Simulation summary

the reaction Ni(CH3CH(CH3)NC(CH3)NC(CH3)CH3)* → Ni* + CH3CH(CH3)NC(CH3)NC(CH3)CH3* on Ni-terminated δ-Ni2Si(100) (axes b < a < c) was studied in r2SCAN+rVV10//rev-vdW-DF2 (remark: this method puts whole depositions too far uphill), where its ΔE_rxn (species adsorbed separately) equals 0.21 eV.
Within optB88-vdW//rev-vdW-DF2, cyclo[C(CH₂)CHCHCHCH]* + O* → cyclo[C(CH)CHCHCHCH]* + OH* on Rh(111) (remark: not checked against measurements) is found to have a ΔE_rxn (species adsorbed separately) of 0.85 eV.